Computed values

Calculations on MnGeO3 (R32) with rigid-ion Morse (force field) (remark: not the ground state) yield a bulk modulus B of 178 GPa. With PET-MAD-S 1.6 (machine-learned potential), we obtain for CdLiRb$_2$F$_6$ (No. 225) a bulk modulus B of 44 GPa. Calculations on NiFeCu$_2$Co$_6$ (No. 38) with EAM (force field) yield a bulk modulus B of 157 GPa. Calculations on alpha-YSF (P4/nmm) with DFT (LDA) yield a bulk modulus B of 126 GPa. In the lab, Kr (fcc, Fm-3m) shows a bulk modulus of 3.5 GPa. With PET-OMat-S+D3(BJ) (machine-learned potential), we obtain for krypton (Kr) (No. 229) a bulk modulus B of 4 GPa. Calculations on In$_2$ZnTi$_3$ (No. 123) with PET-MAD-S 1.6 (machine-learned potential) yield a bulk modulus B of 96 GPa. Calculations on VBiF$_6$ (No. 225) with PET-OMat-S (machine-learned potential) yield a bulk modulus B of 81 GPa. Calculations on Al$_3$RhCd$_2$ (No. 166) (10 GPa) with PET-OMat-S (machine-learned potential) yield a bulk modulus B of 138 GPa. Calculations on RbKNaAs (P63mc) with DFT-PBEsol yield a bulk modulus B of 16 GPa. With PET-OMat-S (machine-learned potential), we obtain for Rh$_2$NiTi$_3$ (No. 123) a bulk modulus B of 174 GPa. With SevenNet-l3i5 (machine-learned potential), we obtain for HfWMn4 (F-43m) a bulk modulus B of 229 GPa. With PET-OMat-S (machine-learned potential), we obtain for Er2TeS (R-3m) a bulk modulus B of 77 GPa. With DFT-PBEsol, we obtain for Zn$_2$CdMgO$_4$ (No. 6) a bulk modulus B of 125 GPa. With PET-OMAD-S (machine-learned potential), we obtain for GaHgCdCuSe$_4$ (No. 82) a bulk modulus B of 58 GPa. With DFT (LDA), we obtain for Cu$_2$PdFe (No. 119) a bulk modulus B of 201 GPa. With MACE-MPA-0 (machine-learned potential), we obtain for Ni$_2$Co$_6$Fe (No. 71) a bulk modulus B of 191 GPa. With DFT-r2SCAN, we obtain for NiCo$_2$Fe (No. 123) (with the lattice vectors of WCo$_2$Ni) a bulk modulus B of 166 GPa. With PET-OMAD-S (machine-learned potential), we obtain for RhZnSi$_2$ (No. 129) a bulk modulus B of 140 GPa. Calculations on Rh$_3$Pt$_{12}$Co (No. 123) with MACE-MPA-0 (machine-learned potential) yield a bulk modulus B of 249 GPa. With DFT-r2SCAN, we obtain for AlV$_2$ (No. 63) a bulk modulus B of 166 GPa. Calculations on Al$_2$CdC (No. 194) (with the lattice vectors of GaAl$_2$C) with DFT-r2SCAN yield a bulk modulus B of 148 GPa. Calculations on GaCdAsSe (No. 160) with DFT-r2SCAN yield a bulk modulus B of 60 GPa. Calculations on Ag$_3$Gd$_3$Si$_2$Ge (No. 189) with DFT-r2SCAN yield a bulk modulus B of 89 GPa. With PET-OMAD-S (machine-learned potential), we obtain for Mo$_2$Nb$_4$Zr$_2$Si$_3$Ge (No. 5) a bulk modulus B of 159 GPa.